Calculated properties

Task: estimate the RPBE ΔSCF on r2SCAN+rVV10 geometries result for a surface Al atom (bonded to 6 Ni and 2 Al, and to 2 O of the adsorbate; 0.3 Å above the adsorbate-free surface's top heavy atom) beside reacted O3 (split into 3 × O (on Al and Ni)) on pristine NiAl (110) facet (coverage 1.08 per nm²) (remark: its lab check passed, but had no case like this; its calibration, in a metal, may not carry over; other products may be lower).
Answer: aluminum 2p3/2 electron binding energy below the Fermi level after calibration against a single experimental peak 73.08 eV

Task: estimate the r2SCAN ΔSCF on r2SCAN+rVV10 geometries result for a surface Al atom (bonded to 3 O, and to F of the adsorbate; 0.2 Å above the adsorbate-free surface's top heavy atom) beside intact adsorbed hexafluorobutadiene on bare, unpassivated (0001) surface of the α polymorph of Al2O3 (coverage 0.73 per nm²) (remark: its lab check passed, but had no case like this; its calibration, in a metal, may not carry over).
Answer: E_B(Al 2p3/2) (adsorbate-free surface E_vac = 0, calibrated to one experimental line) 79.02 eV

Q: What does r2SCAN ΔSCF on r2SCAN+rVV10 geometries give for a surface Al atom (bonded to 6 Ru and 4 Al, and to C of the adsorbate; level with the adsorbate-free surface's top heavy atom) beside reacted GaMe3 (split into CH3Ga (on Ru), CH3 (on Ru) and CH3 (on Al and Ru)) on bare RuAl(110) (coverage 1.00 per nm²) (remark: its lab check passed, but had no case like this; its calibration, in a metal, may not carry over; other products may be lower)?
A: The aluminum 2p3/2 electron binding energy below the Fermi level after calibration against a single experimental peak is 72.19 eV.

Task: estimate the r2SCAN ΔSCF on r2SCAN+rVV10 geometries result for a surface Al atom (bonded to 6 Al, and to Cl and Ti of the adsorbate; 0.3 Å above the adsorbate-free surface's top heavy atom; one of 2 alike) beside intact adsorbed TiCl4 on adsorbate-free Al(111) (coverage 0.91 per nm²) (remark: its lab check passed, but had no case like this).
Answer: aluminum 2p3/2 electron binding energy below the Fermi level after calibration against a single experimental peak 73.13 eV, Al 2p3/2 binding energy shift relative to the substrate peak 0.48 eV, Al 2p3/2 BE shift from the substrate line (initial-state part only) 0.44 eV and final-state component of the Al 2p3/2 CLS (referenced to the substrate line) 0.04 eV

Q: What does PBEsol ΔSCF on r2SCAN+rVV10 geometries give for an Al atom (in CH4AlO; bonded to O and C, and to 2 O of the surface) of the adsorbed product of the step O-AlMe2* + H2O → O-AlMe(OH)* + CH4 (earlier: AlMe3 monomer binds at O-H and loses Me as CH4) on α-cristobalite SiO2(101) with 4.9 Q³ silanols/nm² (coverage 0.61 per nm²) (remark: its lab check passed, but had no case like this; its calibration, in a metal, may not carry over; the product may have lower forms)?
A: The E_B(Al 2p3/2) (adsorbate-free surface E_vac = 0, calibrated to one experimental line) is 79.51 eV.

Task: estimate the r2SCAN ΔSCF on r2SCAN+rVV10 geometries result for a surface Al atom (bonded to 3 N, and to Cl of the adsorbate; level with the adsorbate-free surface's top heavy atom) beside intact adsorbed MoO2Cl2 on pristine AlN (10-10) facet (coverage 1.08 per nm²) (remark: its lab check passed, but had no case like this; partly dissociated, with a bond stretched by over 18%; its calibration, in a metal, may not carry over; at best metastable, as a reacted form is lower).
Answer: E_B(Al 2p3/2) (adsorbate-free surface E_vac = 0, calibrated to one experimental line) 78.81 eV

Q: What does r2SCAN ΔSCF on r2SCAN+rVV10 geometries give for an Al atom (bonded to 3 C, and to O of the surface) of intact adsorbed AlMe3 on Si(100)-(2×1) slab with one OH at the same end of every dimer in a row and one H at the opposite end (coverage 0.85 per nm²) (remark: its lab check passed, but had no case like this; its calibration, in a metal, may not carry over; at best metastable, as a reacted form is lower)?
A: The E_B(Al 2p3/2) (adsorbate-free surface E_vac = 0, calibrated to one experimental line) is 76.79 eV.

Task: estimate the PBEsol ΔSCF on r2SCAN+rVV10 geometries result for an Al atom (in CH3AlCl; bonded to C and Cl, and to 3 Rh of the surface) of reacted AlMe2Cl (split into CH3AlCl (on Rh) and CH3 (on Rh)) on bare Rh(111) (coverage 1.01 per nm²) (remark: its lab check passed, but had no case like this; its calibration, in a metal, may not carry over; other products may be lower).
Answer: aluminum 2p3/2 electron binding energy below the Fermi level after calibration against a single experimental peak 72.60 eV